Calculated properties

* Nb3ZnMgLiN6 (C2): r²SCAN volume 10.4 Å³/atom
* Rb2Si4O9 (P6_3/m): r²SCAN volume 12.5 Å³/atom
* Al6Mn6Si5 (I4/mmm): r²SCAN+rVV10 volume 12.0 Å³/atom
* TlAc3La8Po12 (P-3m1): r²SCAN volume 38.1 Å³/atom
* CoAuO2 (Pna21): r²SCAN+U volume 15.5 Å³/atom
* Ba2OI2 (Ibam): r²SCAN+rVV10 volume 35.4 Å³/atom
* Ir3Mg2Si (P6_3/mmc): r²SCAN volume 15.3 Å³/atom
* AuLa2Si3 (P-6m2): r²SCAN volume 22.6 Å³/atom
* In5AuS8 (F-43m): r²SCAN volume 22.9 Å³/atom
* MgGe3Te4 (R-3m): r²SCAN+rVV10 volume 26.3 Å³/atom
* AlGa3Se4 (P3m1): r²SCAN volume 25.7 Å³/atom
* Cs4RbSnP3 (P21/c): r²SCAN+rVV10 volume 36.4 Å³/atom